Relaxed structures from a DFT study of these cases:
- an As vacancy with added H near the interface of Al2O3 on Ga-terminated GaAs(001)
- an As vacancy near the interface of Al2O3 on Ga-terminated GaAs(001)

They can include metastable forms and reference structures, such as a clean host or a free molecule. Learned potentials proposed many of the starting structures, and made any amorphous part.

A periodic cell (Al56As47Ga56H3O95), relaxed in r2SCAN:
257
Lattice="11.3358 0 0 0 11.3358 0 -0.0466 0.1965 31.2178" pbc="T T T"
Ga 8.623 8.725 0.172
Ga 2.583 8.847 0.217
Ga 8.151 2.775 0.315
Ga 0.097 11.29 0.294
Ga 5.248 0.514 0.433
Ga 5.667 5.474 0.413
Ga 2.927 3.045 0.835
As 9.786 4.345 1.406
As 1.248 7.195 1.476
As 6.984 7.297 1.455
As 4.066 10.127 1.673
As 9.862 10.101 1.731
As 1.321 1.505 1.766
As 6.915 1.479 1.879
As 4.33 4.442 2.1
Ga 8.398 5.796 2.919
Ga 11.187 3.017 3.006
Ga 11.26 8.577 3.049
Ga 5.556 8.664 2.99
Ga 2.64 5.891 3.088
Ga 2.716 0.132 3.207
Ga 8.406 0.075 3.199
Ga 5.684 2.953 3.405
As 9.793 7.178 4.435
As 9.797 1.611 4.496
As 1.263 4.399 4.475
As 4.111 7.296 4.465
As 1.277 10.023 4.528
As 6.935 10.006 4.524
As 4.129 1.532 4.625
As 7.098 4.481 4.583
Ga 11.196 0.145 5.909
Ga 11.193 5.8 5.92
Ga 5.531 5.852 5.9
Ga 8.373 8.584 5.901
Ga 5.546 0.104 6.001
Ga 2.673 2.988 5.951
Ga 8.434 3.005 5.993
Ga 2.714 8.659 5.958
As 4.115 4.42 7.314
As 1.274 7.23 7.339
As 9.769 10.046 7.298
As 1.261 1.548 7.352
As 6.965 1.576 7.353
As 9.817 4.412 7.404
As 6.936 7.234 7.353
As 4.108 10.046 7.402
Ga 8.369 0.123 8.746
Ga 2.662 0.126 8.797
Ga 5.513 2.995 8.762
Ga 11.194 2.952 8.8
Ga 2.7 5.817 8.755
Ga 8.35 5.827 8.784
Ga 5.526 8.632 8.812
Ga 11.175 8.651 8.76
As 4.1 1.549 10.162
As 9.758 1.521 10.189
As 1.279 4.398 10.154
As 6.923 4.426 10.182
As 4.085 7.222 10.212
As 9.751 7.261 10.204
As 1.214 10.056 10.218
As 6.962 10.065 10.177
Ga 5.531 0.132 11.583
Ga 8.307 2.947 11.559
Ga 2.655 2.952 11.556
Ga 11.183 5.804 11.566
Ga 2.633 8.625 11.629
Ga 11.125 0.119 11.687
Ga 5.537 5.852 11.651
Ga 8.343 8.683 11.667
As 4.092 4.334 12.937
As 9.779 4.342 12.929
As 1.233 1.591 13.021
As 6.911 1.573 13.001
As 4.097 10.043 12.957
As 1.208 7.17 13.068
As 6.899 7.329 13.103
As 9.67 10.11 13.18
Ga 2.78 0.232 14.34
Ga 8.38 5.778 14.281
Ga 5.36 2.861 14.421
Ga 2.663 5.635 14.371
Ga 11.17 3.016 14.472
Ga 11.158 8.661 14.501
Ga 5.43 8.743 14.624
Ga 8.154 0.19 14.652
As 6.877 4.403 15.6
As 4.048 7.029 15.746
As 1.456 10.036 15.698
As 9.764 1.646 15.934
As 9.843 6.94 15.854
Ga 6.218 10.668 15.936
As 4.196 1.36 15.981
As 1.399 4.23 15.951
Ga 0.056 0.164 16.986
Ga 8.272 3.227 17.117
Ga 5.563 5.738 17.132
Ga 2.687 8.404 17.142
Ga 0.315 5.946 17.313
Ga 2.432 2.593 17.569
O 6.357 10.997 17.713
H 6.863 1.219 17.807
O 1.038 7.654 17.847
Ga 8.659 6.559 17.907
O 7.04 2.16 18.128
O 6.785 6.903 18.077
O 1.233 1.186 18.178
H 4.913 4.779 18.249
O 8.908 4.569 18.325
O 3.989 8.742 18.432
O 10.941 10.406 18.421
Al 0.104 8.758 18.93
O 2.776 3.763 19.041
O 0.09 5.085 18.975
O 9.768 7.619 19.017
Al 5.759 10.718 19.263
O 1.667 9.81 19.579
Al 0.908 11.413 19.582
Al 10.07 3.991 19.682
Al 6.236 7.525 19.68
Al 7.072 2.23 19.912
Al 3.313 9.429 19.854
Al 4.374 3.895 20.059
O 6.38 9.266 20.127
O 4.208 10.941 20.138
O 8.912 2.399 20.153
O 6.44 3.9 20.217
Al 1.455 4.721 20.152
O 6.815 0.467 20.259
O 0.25 3.11 20.422
O 5.104 6.359 20.395
O 1.933 6.739 20.367
O 7.677 6.873 20.519
O 4.599 2.257 20.587
Al 9.24 7.696 20.717
O 11.188 8.555 20.764
O 10.832 11.413 20.77
O 1.945 0.925 20.958
O 9.209 4.841 21.016
Al 7.429 5.177 20.951
Al 3.531 6.682 21.09
Al 3.716 0.94 21.221
O 3.176 4.741 21.222
Al 9.682 1.318 21.277
O 3.861 8.518 21.254
O 8.819 9.33 21.276
Al 7.436 10.441 21.265
Al 0.636 7.074 21.543
Al 0.963 2.181 21.739
Al 10.444 9.938 21.675
O 0.484 5.268 21.753
O 8.545 0.336 22.179
O 10.005 7.028 22.24
Al 10.149 5.176 22.521
Al 5.011 9.075 22.497
O 10.746 1.853 22.63
O 6.9 5.196 22.635
O 6.42 10.209 22.754
O 2.014 2.972 22.898
O 4.066 0.584 23.017
O 3.524 6.566 22.953
O 6.115 7.77 23.034
Al 2.909 4.575 23.056
O 6.71 2.082 23.192
O 1.068 7.682 23.163
Al 5.428 6.093 23.287
O 9.079 3.82 23.432
O 10.825 9.863 23.367
O 4.632 4.398 23.472
Al 7.293 3.74 23.568
O 3.739 9.277 23.733
Al 7.719 0.39 23.765
Al 10.693 7.513 23.941
Al 5.266 1.479 24.021
Al 2.642 7.813 23.973
Al 9.91 2.417 24.071
Al 7.246 8.78 24.078
O 1.583 0.745 24.245
O 10.743 5.738 24.158
Al 3.067 10.886 24.322
O 8.292 10.172 24.47
Al 0.43 10.772 24.533
Al 1.608 2.704 24.658
O 2.127 4.534 24.746
O 8.819 7.792 24.687
O 8.77 1.391 24.883
O 5.265 6.24 25.034
O 6.414 0.48 25.109
O 11.195 3.04 25.058
O 1.768 9.73 25.061
O 4.504 2.554 25.183
O 6.749 4.11 25.186
Al 4.944 4.369 25.252
Al 10.881 4.735 25.539
Al 9.528 9.418 25.494
O 11.026 8.195 25.619
O 6.148 8.932 25.554
O 2.33 7.173 25.663
O 4.018 11.4 25.753
O 10.617 10.835 25.863
Al 5.843 7.31 26.268
Al 1.331 8.515 26.293
Al 5.636 10.51 26.279
Al 7.759 1.172 26.434
O 2.028 2.291 26.396
O 9.357 5.104 26.391
Al 2.302 5.448 26.414
Al 3.702 1.712 26.473
Al 8.947 7.115 26.524
O 3.91 4.688 26.636
Al 7.553 4.568 26.723
O 7.324 6.501 26.747
O 0.573 5.14 26.894
O 7.905 2.789 27.077
O 8.867 8.934 27.071
O 6.646 11.485 27.546
O 4.675 7.245 27.57
Al 10.519 11.127 27.598
O 9.026 0.679 27.837
Al 0.84 2.337 27.769
O 2.079 9.07 27.8
O 4.773 9.859 27.751
O 6.099 4.551 27.851
O 9.891 6.929 28.031
O 0.681 0.598 28.059
O 4.368 1.688 28.083
O 10.629 3.138 28.058
Al 10.319 5.173 28.175
Al 4.504 5.532 28.177
O 2.692 5.675 28.41
Al 3.74 8.533 28.365
Al 8.97 2.67 28.49
O 10.993 9.721 28.52
Al 4.825 11.329 28.693
Al 9.631 8.581 28.778
O 8.6 4.518 28.854
Al 1.427 10.409 28.929
O 1.908 2.956 29.039
Al 7.672 11.461 29.205
O 3.032 11.363 29.253
Al 3.173 1.797 29.435
Al 6.887 4.837 29.375
Al 1.722 4.758 29.538
O 0.042 5.354 29.639
O 8.388 9.843 29.694
O 5.397 5.83 29.793
O 8.227 1.859 29.914
O 5.983 11.46 30.025
O 3.538 8.49 30.053
H 10.705 0.923 30.345
O 9.763 7.763 30.487
O 1.187 10.193 30.702
O 3.992 2.061 30.952
O 6.889 4.284 31.025
O 2.263 4.649 31.131
Ga 10.831 6.315 31.177

A periodic cell (Al56As47Ga56H3O95, charge +2), relaxed in r2SCAN:
257
Lattice="11.3358 0 0 0 11.3358 0 -0.0466 0.1965 31.2178" pbc="T T T"
Ga 8.645 8.719 0.19
Ga 8.186 2.753 0.29
Ga 2.582 8.841 0.256
Ga 0.11 11.29 0.316
Ga 5.283 0.505 0.449
Ga 5.707 5.443 0.4
Ga 2.962 3.034 0.858
As 9.814 4.325 1.413
As 7.012 7.282 1.448
As 1.268 7.174 1.491
As 4.101 10.119 1.684
As 9.889 10.091 1.747
As 1.359 1.492 1.78
As 6.959 1.475 1.878
As 4.376 4.44 2.102
Ga 8.437 5.793 2.907
Ga 11.234 3.017 3
Ga 5.603 8.659 2.981
Ga 2.687 5.892 3.081
Ga 11.3 8.574 3.05
Ga 2.765 0.132 3.212
Ga 8.449 0.076 3.2
Ga 5.737 2.959 3.395
As 9.838 7.176 4.434
As 9.848 1.609 4.49
As 1.318 4.399 4.472
As 4.168 7.298 4.457
As 1.327 10.022 4.527
As 6.989 10.001 4.529
As 4.184 1.542 4.62
As 7.15 4.486 4.578
Ga 11.258 0.154 5.889
Ga 2.736 3.001 5.94
Ga 11.256 5.81 5.9
Ga 5.595 5.868 5.878
Ga 8.444 8.589 5.899
Ga 2.785 8.671 5.934
Ga 5.611 0.121 5.979
Ga 8.497 3.013 5.967
As 1.32 1.559 7.34
As 7.037 1.589 7.339
As 4.187 4.443 7.3
As 1.358 7.238 7.316
As 9.854 10.055 7.3
As 9.884 4.414 7.38
As 7.004 7.236 7.352
As 4.174 10.072 7.382
Ga 8.453 0.145 8.716
Ga 5.594 3.025 8.719
Ga 2.783 5.843 8.733
Ga 11.297 8.669 8.731
Ga 2.733 0.152 8.765
Ga 11.264 2.974 8.773
Ga 8.433 5.819 8.754
Ga 5.615 8.68 8.767
As 4.156 1.608 10.115
As 1.36 4.416 10.128
As 9.875 7.25 10.135
As 9.845 1.537 10.18
As 7.015 4.415 10.181
As 4.169 7.29 10.173
As 1.334 10.074 10.232
As 7.052 10.097 10.155
Ga 5.591 0.207 11.483
Ga 2.719 2.985 11.537
Ga 11.29 5.824 11.532
Ga 5.631 5.92 11.548
Ga 8.505 8.686 11.546
Ga 8.408 2.94 11.573
Ga 11.24 0.158 11.655
Ga 2.766 8.659 11.661
As 4.13 4.491 12.837
As 9.898 4.351 12.903
As 1.349 1.585 13.042
As 6.947 1.553 13.003
As 7.089 7.329 12.977
As 4.27 10.141 12.973
As 1.277 7.227 13.061
As 9.801 10.087 13.112
Ga 5.495 3.099 14.212
Ga 8.568 5.85 14.23
Ga 2.875 0.203 14.385
Ga 11.187 2.955 14.445
Ga 2.798 5.814 14.365
Ga 6.041 9.121 14.369
Ga 11.301 8.735 14.522
Ga 7.991 11.152 14.478
As 7.006 4.506 15.49
As 4.299 7.37 15.577
As 9.68 1.493 15.84
As 3.982 1.941 15.803
As 1.596 10.054 15.824
As 1.389 4.338 15.891
As 9.851 7.068 15.909
Ga 5.452 5.721 16.865
Ga 0.07 0.188 16.983
Ga 5.785 1.036 16.966
Ga 8.277 3.181 16.994
Ga 0.298 5.96 17.326
Ga 2.868 8.334 17.272
H 6.612 7.827 17.444
Ga 2.245 2.782 17.628
O 5.387 10.832 17.703
O 6.999 2.094 17.919
H 4.786 4.772 17.89
Ga 8.69 6.469 17.938
O 6.641 7.039 18.015
O 1.143 7.585 17.957
O 1.194 1.269 18.201
O 8.819 4.536 18.256
O 10.988 10.391 18.387
O 4.1 8.379 18.732
O 0.056 4.898 18.883
Al 0.277 8.832 18.955
O 2.703 3.853 19.1
O 9.658 7.426 19.15
O 1.798 9.843 19.449
Al 5.521 10.657 19.382
Al 9.947 3.976 19.646
Al 0.947 11.416 19.59
Al 7.122 2.175 19.707
Al 5.767 7.605 19.765
O 6.485 9.304 19.939
O 8.932 2.367 20.022
O 6.703 0.487 20.12
O 6.405 3.75 20.134
Al 3.213 9.043 20.132
Al 4.309 3.982 20.17
Al 1.292 4.483 20.195
O 4.861 5.838 20.231
O 7.308 6.843 20.494
O 4.114 10.668 20.503
O 0.171 3.079 20.569
O 4.328 2.304 20.665
O 2.228 7.515 20.694
Al 8.928 7.606 20.75
O 11.224 8.649 20.716
O 10.806 11.41 20.705
O 9.06 4.89 20.929
Al 7.228 5.121 20.902
O 1.89 0.857 21.013
Al 7.407 10.446 21.132
Al 9.67 1.313 21.233
Al 3.567 6.531 21.243
O 4.564 8.154 21.169
O 8.765 9.307 21.203
Al 3.659 0.878 21.328
O 2.852 4.802 21.343
O 0.349 5.518 21.448
Al 0.669 7.268 21.519
Al 10.363 9.936 21.627
Al 0.91 2.063 21.845
O 8.5 0.32 22.068
O 9.812 7.084 22.267
Al 10.063 5.245 22.406
O 6.757 5.128 22.602
Al 5.166 9.05 22.577
O 6.411 10.308 22.648
O 10.684 1.749 22.657
O 1.923 2.931 22.969
O 4.015 0.626 23.107
O 3.57 6.592 23.061
O 6.667 2.045 23.193
Al 2.826 4.511 23.186
O 1.004 7.643 23.207
O 6.206 7.737 23.214
O 9.036 3.778 23.32
O 10.805 9.864 23.308
Al 5.408 6.068 23.445
Al 7.258 3.693 23.54
O 3.69 9.288 23.546
O 4.541 4.377 23.584
Al 7.663 0.244 23.685
Al 10.638 7.445 23.947
O 10.739 5.656 24.047
Al 2.587 7.855 24.005
Al 5.274 1.446 24.077
Al 9.828 2.382 24.054
O 1.545 0.693 24.262
Al 7.329 8.587 24.291
Al 3.061 10.875 24.312
O 8.305 10.046 24.446
Al 0.412 10.701 24.504
Al 1.513 2.628 24.719
O 8.725 1.281 24.816
O 1.986 4.5 24.804
O 8.834 7.665 24.795
O 1.788 9.638 24.998
O 6.4 0.371 25.091
O 11.107 2.983 25.071
O 6.783 4.107 25.169
O 5.29 6.183 25.171
O 4.575 2.5 25.291
Al 4.974 4.306 25.361
Al 10.896 4.714 25.489
Al 9.552 9.365 25.548
O 11.033 8.163 25.608
O 2.321 7.147 25.683
O 6.157 8.869 25.662
O 3.989 11.332 25.781
O 10.643 10.773 25.875
O 9.366 5.105 26.348
Al 1.324 8.487 26.314
Al 5.627 10.471 26.327
Al 7.758 1.102 26.389
O 2.006 2.234 26.421
Al 5.847 7.259 26.404
Al 3.685 1.648 26.511
Al 2.255 5.431 26.458
Al 8.957 7.043 26.599
Al 7.582 4.52 26.74
O 3.837 4.636 26.659
O 0.524 5.135 26.896
O 7.331 6.463 26.871
O 7.922 2.727 27.014
O 8.877 8.886 27.108
O 6.663 11.443 27.541
O 4.632 7.195 27.641
Al 10.532 11.087 27.612
O 9.04 0.642 27.822
Al 0.837 2.292 27.814
O 6.051 4.476 27.805
O 2.077 9.059 27.806
O 4.768 9.821 27.799
O 0.684 0.557 28.092
O 4.347 1.628 28.119
O 10.631 3.106 28.065
O 9.92 6.888 28.076
Al 10.342 5.125 28.164
Al 4.447 5.468 28.198
Al 8.968 2.61 28.445
O 2.639 5.641 28.433
Al 3.719 8.503 28.405
O 11.003 9.682 28.536
O 8.556 4.469 28.751
Al 9.646 8.545 28.813
Al 4.797 11.28 28.751
Al 1.421 10.373 28.967
O 1.905 2.919 29.077
Al 7.675 11.428 29.198
Al 6.856 4.769 29.331
O 3.021 11.324 29.319
Al 3.169 1.761 29.48
Al 1.704 4.715 29.582
O 0.022 5.29 29.666
O 8.404 9.821 29.71
O 5.366 5.734 29.787
O 8.23 1.835 29.891
O 5.996 11.431 30.039
O 3.515 8.467 30.088
H 10.721 0.937 30.376
O 9.785 7.747 30.518
O 1.171 10.164 30.739
O 4.022 2.049 30.973
O 6.944 4.277 31.001
O 2.266 4.632 31.168
Ga 10.84 6.291 31.189

A periodic cell (Al56As47Ga56H2O95, charge +3), relaxed in r2SCAN:
256
Lattice="11.3358 0 0 0 11.3358 0 -0.0466 0.1965 31.2178" pbc="T T T"
Ga 8.641 8.716 0.18
Ga 2.589 8.836 0.246
Ga 8.187 2.747 0.283
Ga 0.111 11.282 0.305
Ga 5.283 0.5 0.437
Ga 5.704 5.437 0.398
Ga 2.96 3.027 0.846
As 9.812 4.321 1.406
As 7.008 7.276 1.442
As 1.269 7.17 1.483
As 4.101 10.114 1.679
As 9.887 10.086 1.74
As 1.355 1.486 1.772
As 6.957 1.469 1.872
As 4.371 4.431 2.097
Ga 8.43 5.785 2.889
Ga 11.227 3.009 2.984
Ga 5.594 8.646 2.966
Ga 11.293 8.565 3.033
Ga 2.679 5.88 3.063
Ga 2.759 0.123 3.197
Ga 8.446 0.069 3.185
Ga 5.731 2.947 3.381
As 9.828 7.167 4.422
As 9.844 1.603 4.485
As 1.309 4.388 4.462
As 4.155 7.283 4.451
As 1.318 10.012 4.514
As 6.981 9.99 4.509
As 4.176 1.531 4.61
As 7.141 4.476 4.566
Ga 5.605 0.101 5.947
Ga 11.252 0.144 5.872
Ga 2.723 2.988 5.918
Ga 8.487 3.009 5.949
Ga 5.579 5.845 5.86
Ga 11.242 5.798 5.876
Ga 8.426 8.578 5.871
Ga 2.763 8.654 5.915
As 1.315 1.547 7.335
As 7.025 1.572 7.314
As 4.17 4.418 7.296
As 1.331 7.223 7.308
As 6.987 7.222 7.332
As 9.836 10.044 7.278
As 9.872 4.41 7.373
As 4.162 10.056 7.356
Ga 2.74 0.135 8.738
Ga 8.451 0.146 8.682
Ga 5.571 2.977 8.694
Ga 2.755 5.819 8.708
Ga 8.418 5.823 8.73
Ga 5.576 8.645 8.732
Ga 11.25 8.648 8.707
Ga 11.254 2.967 8.75
As 4.161 1.558 10.141
As 1.339 4.4 10.123
As 6.991 4.391 10.131
As 7.029 10.082 10.102
As 9.834 1.529 10.171
As 4.135 7.265 10.162
As 9.827 7.257 10.159
As 1.316 10.054 10.181
Ga 5.612 0.124 11.485
Ga 2.705 2.956 11.513
Ga 8.4 2.967 11.527
Ga 5.587 5.848 11.491
Ga 11.261 5.817 11.514
Ga 8.419 8.716 11.535
Ga 11.274 0.155 11.6
Ga 2.686 8.621 11.618
As 4.097 4.451 12.829
As 9.872 4.357 12.9
As 7.062 7.249 12.945
As 1.344 1.574 13.04
As 6.902 1.583 12.996
As 4.195 10.11 12.968
As 1.238 7.193 13.067
As 9.845 10.053 13.078
Ga 8.671 0.491 14.203
Ga 5.291 8.338 14.156
Ga 5.454 3.124 14.272
Ga 8.556 5.827 14.279
Ga 2.842 0.195 14.425
Ga 11.245 3.032 14.421
Ga 2.68 5.682 14.361
Ga 11.246 8.648 14.578
As 6.948 4.54 15.511
As 3.915 1.966 15.82
As 4.061 7.091 15.788
As 1.544 10.03 15.803
As 1.312 4.349 15.945
As 9.808 1.68 15.972
As 9.766 7.087 15.956
Ga 0.084 0.155 17.022
Ga 5.679 1.176 17.097
Ga 8.215 3.3 17.059
Ga 5.551 5.716 17.109
Ga 2.718 8.41 17.335
Ga 0.186 5.984 17.362
Ga 2.201 2.792 17.663
O 5.421 10.885 17.666
H 4.826 4.59 17.918
O 6.994 2.154 17.956
Ga 8.498 6.609 18.018
O 1.038 7.603 17.962
O 6.631 6.874 18.132
O 1.188 1.246 18.211
O 8.834 4.596 18.272
O 10.905 10.383 18.381
O 4.021 8.455 18.661
O 0.055 4.908 18.901
Al 0.113 8.799 18.977
O 2.69 3.868 19.095
O 9.675 7.52 19.132
Al 5.536 10.625 19.343
O 1.738 9.82 19.437
Al 0.958 11.407 19.625
Al 9.953 3.991 19.657
Al 5.889 7.57 19.733
Al 7.124 2.183 19.761
O 6.523 9.3 19.906
O 8.947 2.374 20.015
O 6.707 0.481 20.1
Al 3.197 9.055 20.11
O 6.446 3.767 20.183
Al 4.34 4.002 20.154
Al 1.304 4.496 20.214
O 4.897 5.843 20.229
O 4.113 10.675 20.452
O 4.36 2.297 20.577
O 0.19 3.08 20.569
O 7.395 6.868 20.563
O 2.241 7.523 20.694
O 10.82 11.414 20.715
Al 9.001 7.641 20.79
O 11.201 8.646 20.763
Al 7.276 5.14 20.935
O 1.914 0.866 21.008
O 9.099 4.891 20.952
O 4.596 8.165 21.11
Al 7.416 10.455 21.12
Al 9.69 1.331 21.235
Al 3.603 6.554 21.226
O 8.778 9.329 21.238
Al 3.692 0.886 21.294
O 2.884 4.811 21.328
O 0.378 5.525 21.466
Al 0.698 7.276 21.544
Al 10.366 9.965 21.671
Al 0.933 2.069 21.851
O 8.513 0.34 22.059
O 9.845 7.081 22.298
Al 10.091 5.244 22.433
Al 5.183 9.049 22.544
O 6.794 5.144 22.628
O 6.413 10.322 22.624
O 10.704 1.758 22.658
O 1.946 2.948 22.96
O 3.598 6.608 23.045
O 4.038 0.642 23.076
O 6.684 2.055 23.186
Al 2.85 4.527 23.177
O 1.029 7.653 23.224
O 6.218 7.748 23.206
O 9.059 3.782 23.338
O 10.826 9.888 23.337
Al 5.429 6.078 23.443
O 3.705 9.299 23.513
Al 7.279 3.698 23.552
O 4.564 4.388 23.57
Al 7.677 0.248 23.68
Al 10.668 7.439 23.971
Al 2.618 7.865 24.005
Al 5.29 1.451 24.067
Al 9.85 2.381 24.063
O 10.772 5.653 24.068
O 1.572 0.705 24.251
Al 7.346 8.583 24.291
Al 3.085 10.885 24.286
O 8.318 10.046 24.432
Al 0.444 10.717 24.527
Al 1.543 2.643 24.716
O 8.741 1.282 24.816
O 2.02 4.506 24.801
O 8.855 7.667 24.801
O 1.821 9.65 25.003
O 6.417 0.377 25.084
O 11.133 2.982 25.075
O 6.79 4.104 25.178
O 5.302 6.189 25.168
O 4.577 2.507 25.274
Al 4.981 4.311 25.352
Al 10.905 4.706 25.507
Al 9.572 9.376 25.542
O 11.057 8.174 25.616
O 2.348 7.154 25.683
O 6.174 8.87 25.659
O 4.011 11.338 25.758
O 10.661 10.785 25.885
Al 1.351 8.493 26.312
Al 5.64 10.472 26.316
Al 7.768 1.108 26.388
O 2.022 2.236 26.419
O 9.378 5.103 26.36
Al 5.859 7.263 26.404
Al 3.7 1.65 26.499
Al 2.275 5.435 26.456
Al 8.966 7.051 26.603
Al 7.59 4.522 26.743
O 3.856 4.639 26.66
O 0.544 5.133 26.901
O 7.343 6.465 26.871
O 7.935 2.73 27.019
O 8.895 8.895 27.105
O 6.67 11.446 27.537
O 4.649 7.197 27.643
Al 10.542 11.093 27.621
O 9.047 0.644 27.83
Al 0.85 2.298 27.809
O 6.066 4.478 27.815
O 2.088 9.06 27.813
O 4.774 9.823 27.786
O 0.697 0.564 28.097
O 4.359 1.627 28.109
O 10.643 3.108 28.066
O 9.931 6.892 28.079
Al 10.349 5.127 28.168
Al 4.463 5.469 28.198
Al 8.98 2.612 28.449
O 2.656 5.644 28.436
Al 3.733 8.504 28.404
O 11.012 9.691 28.549
Al 4.811 11.281 28.738
O 8.571 4.47 28.769
Al 9.658 8.549 28.81
Al 1.433 10.378 28.965
O 1.918 2.922 29.076
Al 7.683 11.428 29.192
Al 6.87 4.774 29.337
O 3.036 11.322 29.317
Al 3.18 1.76 29.468
Al 1.716 4.718 29.578
O 0.032 5.293 29.666
O 8.408 9.818 29.709
O 5.378 5.74 29.791
O 8.239 1.834 29.896
O 6.004 11.43 30.034
O 3.534 8.464 30.089
H 10.716 0.932 30.373
O 9.788 7.746 30.52
O 1.183 10.165 30.739
O 4.024 2.045 30.97
O 6.945 4.275 31.008
O 2.262 4.633 31.173
Ga 10.843 6.289 31.18
